DFT results

Compound & Case & Method & Remark & Result \\
\hline
monoclinic gallium(III) oxide & Ga-site Tc, charge +2, spin 1, on the Ga site with 6 O at a mean 2.00 Å, about C1 symmetry, nucleus: Ga with 4 O at 1.81 to 1.91 Å, 3.41 Å from the atom with the most spin & HSE06 & - & e²qQ/h for ⁶⁹Ga 31.8 MHz; electric field gradient asymmetry parameter 0.82; spin density integrated over the atom's Voronoi cell 0.005 electrons; Ns↑ − Ns↓ in the atom's PAW sphere 0.001 electrons; p-projected spin magnetization within the atom's PAW sphere 0.004 electrons; d-orbital spin population in the atom's PAW sphere 0.001 electrons \\
gallium(III) nitride & Mn-S pair (Mn_Ga–S_N), charge +1, spin 2, about Cs symmetry, nucleus: Ga with 4 N at 1.94 to 1.96 Å, 3.29 Å from the atom with the most spin, mean of 2 alike & PBEsol on HSE06 geometries & the sign means little, as η is near 1 & e²qQ/h for ⁶⁹Ga 3.91 MHz \\